1. ZrNbSi (Pnma, No. 62): r²SCAN, from the optical spectrum free-carrier plasma frequency ω_p 3.01 eV
2. InSn₂Br₅ (I4/mcm, No. 140): DD-RSH-CAM with spin-orbit coupling calculated bandgap energy 3.09 eV